DFT results

ScF3(100) at its fivefold site, ligand transfer F* + HI → I* + HF, which hands I to a top Sc atom (originally bonded to 5 F), 1.62 nm² cell by r2SCAN+rVV10 → r(I–Sc) for the newly formed bond, product 3.05 Å